DFT results

Crystal	Space group	System	Functional	Atomic volume [Å³ per atom]
Rb2Ni2ZnO4	C2/c	-	PBE+U	16.1
orthorhombic Al$_4$CuMnSc$_2$	Amm2	-	GGA-PBEsol	16.2
trigonal AlCs$_2$F$_6$	P-3m1	at 15 GPa	PET-MAD-S 1.6 (machine-learned potential)	13.5
monoclinic I$_4$KSb	C2/m	-	PBEsol+D3	38.8
Rb$_{2}$CaPbBr$_{6}$	Fm$\bar{3}$m	-	B3LYP	41.5
monoclinic CCoMnSi$_2$Y$_2$	Cm	under uniaxial strain of -1% in the [001] direction	GGA-PBEsol	15.0
orthorhombic Cd$_8$SeTe$_7$	Pmm2	-	PET-OMat-S+D3(BJ) (machine-learned potential)	33.9
KLaSn2O6	P4/mmm	-	SCAN	13.3